Calculated properties

harmonic transition-state theory on RPBE//rev-vdW-DF2 gives the reaction C2H2* → 2 CH* on Ru/Si-terminated CsCl-type RuSi(110) precovered with 14.4 Si per nm² (in-plane cell area 0.97 nm²) (remark: the surface itself rearranges; an adsorbed state may be short-lived; the barrier may be too high, as the path starts above the reactants' lowest state) a log10 of the forward rate constant in s⁻¹ (200 °C) of -6.4, a log10 of the forward rate constant in s⁻¹ (300 °C) of -2.9, a log10 of the forward rate constant in s⁻¹ (400 °C) of -0.5 and a log10 of the backward rate constant in s⁻¹ (300 °C, per site at unit coverages) of -12.1.
PBEsol predicts that the band of the bend of OH bonded to B (mixed with the B-O stretch of OH bonded to B; the 2nd highest in wavenumber of 3 such; one mode per cell) at the reacting site before the step B-O-H* + Hf(NMe2)4 → B-O-Hf(NMe2)3* + HNMe2 (earlier: BCl3 binds at O-H and loses Cl as HCl, then H2O replaces the grafted group's Cl with OH, releasing HCl (twice)) on α-cristobalite SiO<sub>2</sub>(101) slab bearing 4.9 single silanols (≡Si-OH) per square nanometer of surface (in-plane cell area of 1.6 nm²) (remark: such values missed their lab check in r2SCAN+rVV10) has a harmonic wavenumber of 1019 cm-1.
HSE06 predicts that Sc at the Zr position next to Cl at the O position in m-ZrO<sub>2</sub> (charge -1, spin 1/2, on the O site with 3 Zr at a mean 2.09 Å, about C1 symmetry, nucleus: Zr with 7 O at 2.07 to 2.28 Å, 3.14 Å from the atom with the most spin) (remark: hardly checked against measurements for such a metal; much of the isotropic part may be the PAW potential's error; the isotropic part is numerically unsure by about 3 MHz; the orbital term is left out, and may be large; the isotropic part lacks core polarization) has a principal ⁹¹Zr hyperfine value (smallest in size) of 19.6 MHz, a principal ⁹¹Zr hyperfine value (middle in size) of 36.7 MHz and a principal ⁹¹Zr hyperfine value (largest in size) of 43.6 MHz.
HISS predicts that one excess H₂O, molecular or hydrolysed into two hydroxyls, in a-GaZnO (Ga:Zn = 1:1) (at a site beside a void where it rests at charge 0 as two hydroxyls, with O bonded to Zn at 2.01 Å, Zn at 2.04 Å, Zn at 2.07 Å, and O bonded to Zn at 1.95 Å, Zn at 1.97 Å, Zn at 2.15 Å, Fermi level at the conduction band minimum, against water vapour) (remark: a learned potential made the glass; not checked against measurements, and a related check on crystals missed; without dispersion; one site in one model; includes a lasting rearrangement of the glass) has a formation energy (charge 0) of -1.62 eV.